First-principles data

formula; symmetry; functional; result
Ag5BiF8; C2/m, #12; PET-MAD-S 1.6 (machine-learned potential); "shear modulus (VRH average) 6.21 GPa; Hill-averaged Young's modulus 17.73 GPa; VRH Poisson's ratio 0.428; longitudinal sound velocity v_l (polycrystalline) 2.739 km/s; isotropic aggregate V_S 0.970 km/s; Debye temperature Θ_D from the average sound velocity 129.7 K"
MgCd2ZnTe4; Pmm2, #25; DFT-PBEsol; average electron effective mass 0.09 m_e